Task: estimate the r2SCAN+rVV10 result for a freestanding (111)-oriented monoclinic ZrO2 (P21/c) thin film with a thickness of 3 cation layers (4 O removed per 49 Å² of each surface, with 2 F added in place of each) (remark: not checked against measurements).
Answer: mean bond length of F bound to 3 cations (inside the film) 2.28 Å and mean Bader charge of F bound to 3 cations (inside the film) -0.80 e